formula; symmetry; case; method; remark; result; expt.
NiB4; No. 166; -; HSE06; -; "c33 550.5 GPa; c44 227.6 GPa; ν (Hill average) 0.223; polycrystalline longitudinal sound velocity 10.34 km/s; aggregate shear-wave velocity VS 6.176 km/s; Debye temperature from elastic constants 1054 K"; -
GaB3AsBi3; No. 8; -; LDA; doubtful: it includes the strain energy of another functional's geometry; formation energy referenced to the I-42m phases of Ga4AsBi3 and B4AsBi3 86.62 meV/atom; -
Na3MoO3F3; R3; -4.5% biaxial strain in the (0001) plane; r²SCAN; -; relative change in the (0001) interplanar spacing 4.473 %; -
MgZrRu4; F-43m; on the lattice of MgZrFe4; r²SCAN; -; lowest optical phonon frequency at Γ (imaginary shown as negative) 100.4 cm⁻¹; -
ζ′-SnAu5; -; +0.75% axial strain in the [0001] direction; HSE06; -; calculated band gap Eg 0.00 eV; unstrained SnAu5 (R32): band gap = 0 eV (a metal, no gap)
ZB GaAs; -; +2.4% axial strain in the [111] direction; Tersoff (force field); -; lowest optical phonon frequency at Γ (imaginary shown as negative) 342.0 cm⁻¹; -
Hf3Ge3N8; No. 166; -; r2SCAN+D3(BJ); -; average electron effective mass 0.51 m0; -
Ru5Nb; No. 65; -; PBEsol; without LO-TO splitting; highest optical phonon frequency at Γ 237 cm⁻¹; -